First-principles data

hybrid DFT (HSE06) predicts that $\mathrm{Y_{Zr}}$-$\mathrm{Ta_{Zr}}$ in baddeleyite (ZrO$_{2}$) (charge -1, spin 1/2, about C1 symmetry, nucleus: Zr with 7 O at 2.01 to 2.31 Å, 3.93 Å from the atom with the most spin) (remark: hardly checked against measurements for such a metal; the isotropic part is numerically unsure by about 3 MHz; the isotropic part lacks core polarization) has a ⁹¹Zr principal hyperfine coupling constant of smallest magnitude of 2.23 MHz, a ⁹¹Zr hyperfine interaction tensor eigenvalue of second-largest magnitude of 3.59 MHz and a ⁹¹Zr hyperfine interaction tensor eigenvalue of greatest magnitude of 5.65 MHz.